First-principles data

r2SCAN predicts that P substituting for Si at the coincidence interface of B20 CoSi(001) with Ti-terminated TiN(111) (most stable site, one solute atom per 1.15 nm², matched at 6:15 surface cells, rotated by 0°, TiN strained by 1.5% and -2.4%) (remark: an idealized interface, with no sites tried inside the TiN; the host has moments that may be an artifact; the interface was relaxed in a higher electronic state) has a shortest P-Co distance from the solute of 2.20 Å, a shortest P-Ti distance from the solute of 2.31 Å, a shortest P-Si distance from the solute of 2.53 Å, a QTAIM charge of the P solute of -0.69 e and a volume of the Voronoi polyhedron around the P solute of 11.3 Å^3.